{"compound": "GaSnTaO6 (001) surface", "space_group": "#60", "method": "r²SCAN", "surface energy [J/m²]": 1.47}
{"compound": "CoRuP2", "space_group": "#31", "method": "r²SCAN", "bulk modulus [GPa]": 209}